DFT results

Within r2SCAN, the (101) surface of Hg₂SiTe₄ [I-42m, No. 121] (film 5.6 angstroms in thickness) is found to have a computed min. direct gap of 1.865 eV.
CaMg₁₁Pd [C2/m, No. 12] was studied in PET-OMAD-S (machine-learned potential), where its bulk modulus K equals 39 GPa.
An Au_{Cu} center in Sr₂Cu₂Zn [C2/m, No. 12] (sublattice concentration 1/14) was studied in PBEsol, where its density of states N(E) averaged over approximately E_F ± 0.4 eV equals 0.548 states/eV per atom.
Within r2SCAN+SOC, a W_{Mo}⁰ center (next to 8 Mo) in W₂Mo₅ [I4/mmm, No. 139] (simulation box of 35 atoms) is found to have a density of states N(E) averaged over approximately E_F ± 0.4 eV of 0.529 states/eV per atom.